Computed values

- Ca3Ag2Zn2P4 in P-3m1: DFT (r2SCAN) calculated energy band gap 0.00 eV
- Ag3Dy2RbTe5 in Cmcm: hybrid DFT (HSE06) (remark: 4f levels left out) calculated energy band gap 1.56 eV
- Al4CaO7 in C2/c: hybrid DFT (HSE06) calculated energy band gap 5.83 eV
- BaLi2Te2 in I4/mmm: DFT (r2SCAN) calculated energy band gap 1.72 eV
- Y4AsS3 in R-3m: DFT (r2SCAN) calculated energy band gap 0.00 eV
- cubic antiperovskite Na3OCl: hybrid DFT (HSE06) calculated energy band gap 3.58 eV
- GaAlSb2 in P-4m2: r2SCAN+rVV10 calculated energy band gap 0.74 eV
- wulfenite (MoPbO4): hybrid DFT (HSE06) calculated energy band gap 3.74 eV